clean W(110) + 4.7 Cl/nm², recoil ejection of W from the surface, W given 13.31 eV along the outward surface normal, 10 W-W and 2 W-Cl bonds to the rest of the surface, Δz = 1.83 Å below the highest atom, 0.85 nm² cell, 0 K, single run by r2SCAN molecular dynamics => magnetisation integrated within the W's atomic spheres at t = 15.08 fs 0.00 μ_B, magnetisation integrated within the W's atomic spheres at t = 31.74 fs 1.16 μ_B, magnetisation integrated within the W's atomic spheres at t = 47.96 fs 2.29 μ_B, magnetisation integrated within the W's atomic spheres at t = 70.16 fs 3.42 μ_B, magnetisation integrated within the W's atomic spheres at t = 95.94 fs 3.92 μ_B, magnetisation integrated within the W's atomic spheres at t = 122.73 fs 4.18 μ_B